Calculated properties

crystal, case, method, remark, "Rice-Wang ΔW_sep per solute, no solute migration to a better surface site after cleavage (< 0 embrittling) [eV]", "Δ(2γ_int), solute left at its as-cleaved site [J m-2]"
F segregant at the Σ3 (112)[1-10] STGB in bcc W, area per solute atom of 0.74 nm², DFT-r2SCAN, only its sign was checked against measurements, -4.83, -1.05